Compound, Case, Functional, Remark, log10 of the kinetic constant in s⁻¹ for the adsorbed molecule passing over the barrier at 25 °C, log10 of the kinetic constant in s⁻¹ for the adsorbed molecule passing over the barrier at 250 °C, log10 of the kinetic constant in s⁻¹ for the adsorbed molecule passing over the barrier at 600 °C
"Si(100)-(2×1) slab fully H-capped at the dimers, one H per dimer atom", "etch step (*Si)2(*SiH)SiH + HF(g) + H2O(g) → (*Si)2(*SiH)SiF + H2(g) + H2O(g) (HF replacing H, with H2O as the proton's relay), 1.18 nm^2 surface supercell", transition-state theory on rev-vdW-DF2//r²SCAN+rVV10, r2SCAN+rVV10 missed its lab check on barriers, -4.1, 2.7, 6.3